- SiH2Cl2 adsorbed on W(110): optB88-vdW//rev-vdW-DF2 (remark: the same calculation in rev-vdW-DF2 missed its lab check; some starts fell apart, so it may be short-lived) adsorption energy (negative if bound) -2.56 eV, formation energy (against HCl(g), SiH4(g) and H2(g)) -4.21 eV
- C₂H₄ adsorbed on amorphous Al₂O₃ with 7.2 F per nm², molecularly adsorbed at 0.90 per nm²: r2SCAN+rVV10 (remark: not checked against measurements; one small patch, and a learned potential made the glass; the surface is metastable, as it has a lower form) adsorption energy (negative if bound) -0.76 eV
- HI adsorption complex on clean Co(0001), molecularly adsorbed at 1.19 per nm²: vdW-DF2 (remark: the same calculation in r2SCAN+rVV10 missed its lab check; at best metastable, as a reacted form is lower in r2SCAN+rVV10) adsorption energy (negative if bound) -0.25 eV
- CO₂ on Ru(0001) with 9.8 preadsorbed CO per nm², lateral cell area: 1.02 nm²: rev-vdW-DF2 (remark: this method missed its lab check on clean surfaces) adsorption energy (negative if bound) -0.49 eV
- SiH3(NMe2) adsorbed on AlN(0001), with NH2 on three in four of the top Al atoms and NH3 on the rest, molecularly adsorbed at 1.00 per nm²: RPBE-D3//r2SCAN+rVV10 (remark: not checked against measurements; the slab has an unscreened polarization field) adsorption energy (negative if bound) -0.51 eV
- Mo(CH2CHCH2)Cp(CO)2 adsorbed on Mo(110) precovered with 4.6 H per nm², lateral cell area: 1.75 nm²: optB88-vdW//rev-vdW-DF2 (remark: the same calculation in rev-vdW-DF2 missed its lab check on clean surfaces; a bond is so stretched that an adsorbate may be little more than its pieces; an adsorbed state may be short-lived) adsorption energy (negative if bound) -4.77 eV
- PhSH adsorbed on α-cristobalite SiO2(101) with 4.9 single silanols per nm², molecularly adsorbed at 0.61 per nm²: ωB97M-V//r2SCAN+rVV10 (remark: the same calculation in r2SCAN+rVV10 missed its lab check) adsorption energy (negative if bound) -0.74 eV
- Al(CH3)3 adsorbed on the bare Rh(111) surface, molecularly adsorbed at 1.01 per nm²: r2SCAN+rVV10 (remark: this method missed its lab check; counts from the monomer, though the vapour can be largely dimers) adsorption energy (negative if bound) -2.62 eV
- GaEt3 adsorbed on hydroxylated bixbyite In2O3(111), with 3.4 bridging OH per nm², molecularly adsorbed at 0.56 per nm²: HSE06-D3//r2SCAN+rVV10 (remark: not checked against measurements; at best metastable, as a reacted form is lower in r2SCAN+rVV10) adsorption energy (negative if bound) -1.72 eV
- Si₀.₅Ge₀.₅(100)-(2×1) with H-capped dimers (one H per dimer atom) and adsorbed B₂H₆, molecularly adsorbed at 0.82 per nm²: RPBE-D3//r2SCAN+rVV10 (remark: not checked against measurements; one random arrangement of the alloy) adsorption energy (negative if bound) -0.20 eV
- TiI₃ adsorbate on a Si/Ti-terminated (131) slab of C54-type TiSi₂ (bulk axes a < b < c): rev-vdW-DF2 (remark: this method missed its lab check) adsorption energy (negative if bound) -4.66 eV, formation energy (against Ti(s), HI(g) and H2(g)) -7.05 eV
- bis(hexafluoroacetylacetonato)copper adsorbed on bare Cu(111), molecularly adsorbed at 0.67 per nm²: vdW-DF2 (remark: the same calculation in r2SCAN+rVV10 missed its lab check; partly dissociated, with a bond stretched by over 18%) adsorption energy (negative if bound) -1.55 eV
- MoO₂Cl₂ adsorption complex on OH-covered amorphous InGaZnO₄, with 6.9 OH groups/nm², molecularly adsorbed at 0.86 per nm²: rev-vdW-DF2//r2SCAN+rVV10 (remark: not checked against measurements; partly dissociated, with a bond stretched by over 18%; one small patch, and a learned potential made the glass; the surface is metastable, as it has a lower form; at best metastable, as a reacted form is lower in r2SCAN+rVV10; a bond of the surface opens) adsorption energy (negative if bound) -1.36 eV
- HNMe2 adsorbed on hydroxylated anatase TiO2(001), with 4.7 terminal OH per nm², molecularly adsorbed at 0.78 per nm²: RPA+rSE@PBEsol//r2SCAN+rVV10 (remark: not checked against measurements; the real surface's reconstruction is left out; at best metastable, as a reacted form is lower in r2SCAN+rVV10) adsorption energy (negative if bound) -1.24 eV
- ZrCp(NMe2)3 adsorbed on Si(100)-(2×1), with one Cl on each dimer atom, molecularly adsorbed at 0.85 per nm²: RPBE-D3//r2SCAN+rVV10 (remark: not checked against measurements; the gap nearly closes, so it's sensitive to the cell and method) adsorption energy (negative if bound) -0.57 eV
- C₂H₄(ads) on bare monoclinic-phase ZrO₂(1̄11), molecularly adsorbed at 0.75 per nm²: ωB97M-V//r2SCAN+rVV10 adsorption energy (negative if bound) -0.65 eV
- Cl adatom on Si-terminated NbSi₂(101̄2): r2SCAN+rVV10//rev-vdW-DF2 (remark: the same calculation in rev-vdW-DF2 missed its lab check) adsorption energy (negative if bound) -3.81 eV, formation energy (against HCl(g) and H2(g)) -1.54 eV
- SiF₃N(CH₃)₂ adspecies on the Si termination of NiSi₂(111): RPBE//rev-vdW-DF2 (remark: the same calculation in rev-vdW-DF2 missed its lab check) adsorption energy (negative if bound) 0.26 eV, formation energy (against CH4(g), NH3(g), SiH4(g), HF(g) and H2(g)) -1.38 eV
- atomic F adsorbed on Ge(100)-(2×1), with one SH and one H on each dimer, and every SH on the same side of the row, coverage 0.78 per nm²: r2SCAN+rVV10 (remark: not checked against measurements; a bond of the surface opens) adsorption energy (negative if bound) -3.44 eV, adsorption energy (against half a free F2 molecule) -2.57 eV
- HfCl₄ on hydroxyl-covered monoclinic HfO₂ (1̄11) with μ1-OH, bridging OH and H₂O densities of 2.3, 2.3 and 2.3 nm⁻², respectively, molecularly adsorbed at 0.76 per nm²: RPBE-D3//r2SCAN+rVV10 (remark: not checked against measurements; a bond of the surface opens) adsorption energy (negative if bound) -1.99 eV
- aniline adsorbed on bare wurtzite ZnO(10-10), molecularly adsorbed at 0.75 per nm²: r2SCAN+rVV10 adsorption energy (negative if bound) -1.91 eV
- adsorbate cyclo[C(CHCH₃)CHCHCHCH] on an IrAl(110) slab with Al and Ir both in the terminating layer: rev-vdW-DF2 (remark: this method missed its lab check) adsorption energy (negative if bound) -2.42 eV, formation energy (against CH4(g) and H2(g)) 5.86 eV
- COS adsorbed on a bare TiN(100) slab, molecularly adsorbed at 0.86 per nm²: r2SCAN+rVV10 (remark: this method missed its lab check) adsorption energy (negative if bound) -1.52 eV
- Hf(NEtMe)4 adsorbed on hydroxylated hexagonal La2O3(0001), with 10.0 OH per nm², molecularly adsorbed at 0.83 per nm²: ωB97M-V//r2SCAN+rVV10 (remark: not checked against measurements; one of several forms of this termination; the surface is metastable, as it has a lower form; a bond of the surface opens) adsorption energy (negative if bound) -1.91 eV
- AlH(CH₃)I adspecies on the Al termination of Al₃Ti(110): optB88-vdW//rev-vdW-DF2 (remark: the same calculation in rev-vdW-DF2 missed its lab check) adsorption energy (negative if bound) -1.89 eV, formation energy (against Al(s), CH4(g), HI(g) and H2(g)) -1.99 eV
- GaEt3 adsorbed on bare NiSi(010), in the setting Pnma, whose b is the shortest axis, molecularly adsorbed at 0.89 per nm²: r2SCAN+rVV10 (remark: not checked against measurements; partly dissociated, with a bond stretched by over 18%; the thin slab distorts; the surface is metastable, as it has a lower form; at best metastable, as a reacted form is lower in r2SCAN+rVV10) adsorption energy (negative if bound) -1.59 eV
- SiO* on Si-terminated IrSi(011) (setting with b < a < c): r2SCAN+rVV10//rev-vdW-DF2 (remark: the same calculation in rev-vdW-DF2 missed its lab check) adsorption energy (negative if bound) -3.67 eV, formation energy (against H2O(g), SiH4(g) and H2(g)) -1.91 eV
- Al(CH3CH(CH2)CH3)2(Me-amd) adsorbed on Al/Rh-terminated RhAl(110), Me-amd: N,N'-dimethylacetamidinate: optB88-vdW//rev-vdW-DF2 (remark: the same calculation in rev-vdW-DF2 missed its lab check) adsorption energy (negative if bound) -2.09 eV, formation energy (against Al(s), CH4(g), NH3(g) and H2(g)) 6.00 eV
- SiBr₂Cl₂ on Si-terminated TiSi(210) (b < c < a setting): optB88-vdW//rev-vdW-DF2 (remark: the same calculation in rev-vdW-DF2 missed its lab check) adsorption energy (negative if bound) -0.82 eV, formation energy (against HCl(g), SiH4(g), HBr(g) and H2(g)) -3.98 eV
- CoCp2 adsorbed on bare RuAl(110), molecularly adsorbed at 1.00 per nm²: vdW-DF2 (remark: the same calculation in r2SCAN+rVV10 missed its lab check; partly dissociated, with a bond stretched by over 18%; at best metastable, as a reacted form is lower in r2SCAN+rVV10) adsorption energy (negative if bound) -1.01 eV
- C₂H₆ adsorbed on a bare GaN(101̄0) slab, molecularly adsorbed at 1.01 per nm²: HSE06-D3//r2SCAN+rVV10 (remark: not checked against measurements) adsorption energy (negative if bound) -0.45 eV